Simulation summary

SnGe<sub>3</sub>Si<sub>2</sub>N<sub>8</sub> (space group R3m, no. 160)
functional: AK13
calculated direct gap E<sub>g</sub>,dir: 3.003 eV

Na<sub>2</sub>MnSnS<sub>4</sub> (space group I-4, no. 82)
functional: DFT (LDA)
remark: doubtful: it includes the strain energy of another functional's geometry
heat of formation: -0.75 eV/atom

Al<sub>5</sub>P<sub>3</sub>AsSb (space group R3m, no. 160)
functional: DFT-HSE06
calculated band gap: 0.72 eV

TiMoN (space group P31m, no. 157)
functional: DFT-r2SCAN
density of states within about 0.2 eV of the Fermi energy: 0.447 states/eV per atom